Calculated properties

compound & space group & system & functional & computed band gap [eV] \\
\hline
MgCdTe2 & P3m1 & +0.75% biaxial strain in the (0001) plane & HSE06@PBE & 2.1 \\
Ti₃Ta₂Nb₃C₄ & P3m1, no. 156 & (0001)-plane biaxial strain: +1.2% & r²SCAN & 0.0 \\
TaW₂MoN₄ & P3̄m1, no. 164 & -2.4% biaxial strain parallel to (0001), zero out-of-plane strain & r²SCAN & 0.0 \\
WMo₂ & Fmmm, no. 69 & (001)-plane biaxial strain: +0.75% & PW91 & 0.0 \\